formula; space group; system; theory; remark; result
cubic Rb2PdH6; Fm-3m; -; PET-OMat-S+D3(BJ) (machine-learned potential); -; lowest optical phonon frequency at Γ (imaginary shown as negative) 77.51 cm^-1
rhombohedral CrFeCo4Al2; R-3m; -; r²SCAN; -; "electronic density of states near the Fermi level (within about 0.2 eV) 0.490 states/eV per atom; spin polarization P close to the Fermi level 53.45 %; maximum site-projected spin moment 2.874 μ_B"
C23H11F5O2S2; P-1; at 0.5 GPa; HSE06+D3(BJ); doubtful: the cell isn't fully relaxed; computed lowest direct bandgap 2.403 eV
rhombohedral Ir3In4; R-3m; -; r²SCAN; -; volume per atom 19 A^3/atom
AuCoCl3; Cmc21; -; TASK; -; magnetic moment 0.6 Bohr magnetons per atom
tetragonal Fe2Ni9As; P4/mmm; at 7.5 GPa; GGA-PBEsol; -; "electronic density of states near the Fermi level (within about 0.4 eV) 0.889 states/eV per atom; spin polarization P close to the Fermi level -45.23 %; maximum site-projected spin moment 2.823 μ_B; MAE (positive for easy axis) 0.006 meV per atom; magnetocrystalline anisotropy constant K (K > 0 for an easy axis) 0.087 MJ/m³; element-resolved orbital moment for the most magnetic element 0.051 μ_B"
orthorhombic Zr2Co2Ni; Immm; under biaxial strain of -1.6% in the (001) plane; TM; -; computed bandgap energy 0.0 eV
trigonal Ga2TeSe; P3m1; P3m1 ordered phase, 0% dissimilar pairs; MS1; doubtful: it includes the strain energy of another functional's geometry; E_rel (reference: P-6m2 ordering, 33% unlike pairs) 1.297 meV per atom
Tl4AsP3S8Se8; C2; -; HSE; doubtful; electron effective mass m* 0.29 m_0
hexagonal MoRh3Co2; P-6m2; -; PET-OMat-S (machine-learned potential); without LO-TO splitting; highest phonon wavenumber at q = 0 (without LO–TO splitting) 247 cm^-1
HfSn2Se6; -; sheet; GGA-PBEsol; doubtful: the gap is so narrow that the bands may be inverted; directional harmonic mean hole mass ⟨1/mh*⟩⁻¹ 0.257 m_0
tetragonal LiAgCrO4; I-4; [001] axis strained uniaxially by +2.4%; HSE; -; "cell length a 5.031 Å; lattice parameter c 8.312 Å; theoretical density 3.644 g/cm3; ⟨dNN⟩ 1.786 Å; shortest O–neighbor distance in the first coordination shell 1.636 Å; distance from O to its farthest first-shell neighbor 1.636 Å"
monoclinic Y4GaScN6; C2/m; -; PBE0; -; computed lowest direct bandgap 3.009 eV
cubic RuNiPtAl; F-43m; -; WC; -; "electronic density of states near the Fermi level (within about 0.2 eV) 1.449 states/eV per atom; mean carrier speed at the Fermi energy 1.624 10⁵ m/s"
monoclinic C10H2I2O2S2; P2_1/c; at 6 GPa; MS-PBEl; -; computed lowest direct bandgap 0.478 eV
trigonal HfPt3Se5Te3; P3m1; -; HSEsol; -; computed bandgap energy 0.0 eV
orthorhombic AgAlO2; Pna2_1; under biaxial strain of -1% in the (001) plane; GGA-PBEsol; -; "strong-absorption edge at α = 10 × 10⁴ cm⁻¹ 3.525 eV; optical reflectivity at a wavelength of 589 nm 13.78 %; refractive index at 589 nm 2.165; extinction coefficient k at 589 nm 0.162; refractive index at 193 nm 2.079; extinction coefficient k at 193 nm 0.869"
tetragonal ZrNi2In5; I4/mmm; under biaxial strain of +1.5% in the (001) plane; LDA; -; electronic density of states near the Fermi level (within about 0.2 eV) 0.380 states/eV per atom
Pt3PdNi4; P4mm; -; HSE; -; computed bandgap energy 0.0 eV
orthorhombic MnB4; Pnnm; uniaxial ε_[100] = +2.25%, ε⊥ = 0; AM05; -; "electronic density of states near the Fermi level (within about 0.2 eV) 0.220 states/eV per atom; spin polarization P close to the Fermi level -6.59 %; maximum site-projected spin moment 0.538 μ_B"
CaAgAuSiTe3Se; P1; -; GGA-PBEsol; -; directional harmonic mean hole mass ⟨1/mh*⟩⁻¹ 0.434 m_0
tetragonal Mg2Ge5ZnO8; P4mm; at 2 GPa; B3LYP; -; "computed lowest direct bandgap 2.441 eV; median optical excitation energy 7.454 eV"
orthorhombic KRbMnF5; Pmmm; -; HSE; -; formation enthalpy -2.9 eV atom⁻¹
rhombohedral COTe; R3m; uniaxial ε_[11-20] = +2%, ε⊥ = 0; HSE06+D3; -; "⟨dNN⟩ 1.413 Å; shortest C–neighbor distance in the first coordination shell 1.156 Å; distance from C to its farthest first-shell neighbor 1.156 Å"